{"formula": "Ti3SiC2", "sg": "P63/mmc", "case": "Bi on Ti's site, the lowest of the inequivalent sites", "xc": "optB86b-vdW on r2SCAN geometries", "remark": "not checked against measurements", "solution energy of Bi relative to bulk Bi and bulk Ti [eV]": 6.18}
{"formula": "monolayer of MoS2", "case": "one impact of a neutral 25 eV Xe atom, incident along the normal, aimed at a point 0.1 Å from the highest Mo atom, on a line that passes 1.77 Å from S at the top and 1.80 Å from S at the top, slab at 0 K, depths below the host's highest atom, negative above it", "xc": "r2SCAN molecular dynamics", "remark": "one trajectory, not a mean", "potential energy change ΔV at 683.1 fs along the trajectory [eV]": 7.30}
{"formula": "a 4-atom Ni cluster on Si(111), with one CH3 on each top Si atom", "case": "lowest form found, unreacted with the surface", "xc": "HSE06+D3(BJ)//r2SCAN+rVV10", "remark": "the same calculation in r2SCAN+rVV10 missed its lab check; an atom lies within the surface; the lowest form lies wholly beneath the top layer; the flat form isn't level", "per-atom dissociation energy of the supported cluster into isolated adatoms [eV]": 0.26, "mean adsorption energy per atom relative to free atoms (positive = exothermic) [eV]": 3.46, "splitting energy into 2-atom + 2-atom adsorbed clusters [eV]": 0.88}
{"formula": "gas-phase protolysis WH(NH2)Cp2 + NH3 → W(NH2)2Cp2 + H2", "xc": "r2SCAN-D4//ωB97X-D3(BJ)", "remark": "the same calculation in ωB97M-V missed its lab check on transition metals' reaction enthalpies", "enthalpy of reaction at 298 K [kJ/mol]": 36.9}
{"formula": "interstitial Ga near the amorphous-SiO2-on-amorphous-InGaZnO4 interface (model 2)", "case": "0.5 Å into the amorphous InGaZnO4 from interface 2, bonded to 5 O at charge +3, bonded to 1 In + 3 O at charge +1", "xc": "TASK", "remark": "one site in one model; one charge is only metastable; the glass itself may hold the carrier; includes a wider rearrangement of the stack; the defect moves or rebonds away from this site; not converged with the cell's size; its depth differs with its charge; the same calculation in HSE06 missed its lab check", "+3/+2 trap level above the valence band edge of amorphous InGaZnO4 [eV]": 2.86}
{"formula": "aqueous conversion of [WO3(C3H4O3)]²⁻ (distorted trigonal bipyramidal, singlet, ligand bound by 1 alcohol O and 1 carboxyl O) to [WO3(C3H4O3)(H2O)]²⁻ (octahedral, singlet, ligand bound by 1 alcohol O and 1 carboxyl O)", "case": "balanced by liquid water; ligand, in any protonation state: L-lactate", "xc": "LC-ωPBE-D3(BJ)/SMD//B3LYP-D4 with no outer waters", "remark": "not checked against measurements", "standard-state Gibbs free energy change (25 °C) [kJ/mol]": 24.8}
{"formula": "dissociation of adsorbed SiHI3 into adsorbed SiI3 and adsorbed H on the Si-terminated (021) surface of ZrSi2 (c < a < b setting)", "xc": "RPBE//rev-vdW-DF2", "remark": "the path may rise further; only an estimate, as no saddle converged; the reactant is unbound in this method, so this means little; the top lies below the separated reactants or products", "barrier height from the adsorbed reactant to the transition state [eV]": -0.22}
{"formula": "the reaction RhCl(PF3)2* + B* → Rh(PF3)2* + BCl* on Rh(100)", "xc": "harmonic transition-state theory on RPBE//rev-vdW-DF2", "remark": "a ligand is bound by another atom than usual; the barrier may be far too high, as the path may not begin at the reactant's lowest pose", "base-10 logarithm of the per-site reverse rate constant in s⁻¹ at 300 °C and unit coverages": 9.6}